formula, symmetry, theory, result
tetragonal K₄Re₂OCl₁₀, I4/mmm, r2SCAN+rVV10, O quadrupolar coupling constant CQ (absolute value) 2.55 MHz; maximum oxygen nuclear quadrupole resonance (NQR) frequency 0.764 MHz
triclinic C₁₃H₁₀BrNO₂, P-1, r2SCAN+rVV10, Br quadrupolar coupling constant CQ (absolute value) 551 MHz; maximum bromine nuclear quadrupole resonance (NQR) frequency 275 MHz
K2NiTe2, Immm, r2SCAN+rVV10, Ni quadrupolar coupling constant CQ (absolute value) 46.4 MHz; maximum nickel nuclear quadrupole resonance (NQR) frequency 23.2 MHz; Vzz at the Te nucleus -22.5 ×10²¹ V/m²; EFG asymmetry parameter η at the Te site 0.00
CaCo4Sn4Ge2, I-42m, r²SCAN, Ge quadrupolar coupling constant CQ (absolute value) 76.0 MHz; maximum germanium nuclear quadrupole resonance (NQR) frequency 12.6 MHz
rhombohedral La₂CdCoO₆, R-3, r2SCAN+U, O quadrupolar coupling constant CQ (absolute value) 5.68 MHz; maximum oxygen nuclear quadrupole resonance (NQR) frequency 1.68 MHz
NaInThBr6, P-31c, r2SCAN+rVV10, In quadrupolar coupling constant CQ (absolute value) 10.3 MHz; maximum indium nuclear quadrupole resonance (NQR) frequency 1.71 MHz; Vzz at the Th nucleus -0.45 ×10²¹ V/m²; EFG asymmetry parameter η at the Th site 0.00; Th quadrupolar coupling constant CQ (absolute value) 33.9 MHz; maximum thorium nuclear quadrupole resonance (NQR) frequency 10.2 MHz
tetragonal HgInAlTe₄, I-4, r2SCAN+rVV10, Al quadrupolar coupling constant CQ (absolute value) 1.23 MHz; maximum aluminum nuclear quadrupole resonance (NQR) frequency 0.369 MHz; Vzz at the Te nucleus -22.8 ×10²¹ V/m²; EFG asymmetry parameter η at the Te site 0.46
La2Pd2Al, P4/mbm, r²SCAN, Pd quadrupolar coupling constant CQ (absolute value) 207 MHz; maximum palladium nuclear quadrupole resonance (NQR) frequency 56.7 MHz; Vzz at the Al nucleus 1.03 ×10²¹ V/m²; EFG asymmetry parameter η at the Al site 0.00; Al quadrupolar coupling constant CQ (absolute value) 3.65 MHz; maximum aluminum nuclear quadrupole resonance (NQR) frequency 1.10 MHz
monoclinic ScVCl₆, C2/c, r2SCAN+U+rVV10, V quadrupolar coupling constant CQ (absolute value) 9.52 MHz; maximum vanadium nuclear quadrupole resonance (NQR) frequency 2.04 MHz
triclinic C₂₆H₁₈Cl₂N₂Pd, P-1, r2SCAN+rVV10, Cl quadrupolar coupling constant CQ (absolute value) 38.0 MHz; maximum chlorine nuclear quadrupole resonance (NQR) frequency 19.0 MHz
Ta2Ni3Si, P63/mmc, r²SCAN, Ni quadrupolar coupling constant CQ (absolute value) 3.78 MHz; maximum nickel nuclear quadrupole resonance (NQR) frequency 1.94 MHz; Vzz at the Si nucleus -0.87 ×10²¹ V/m²; EFG asymmetry parameter η at the Si site 0.00
C6H16I2N2Pt, C2/c, r2SCAN+rVV10, I quadrupolar coupling constant CQ (absolute value) 1004 MHz; maximum iodine nuclear quadrupole resonance (NQR) frequency 299 MHz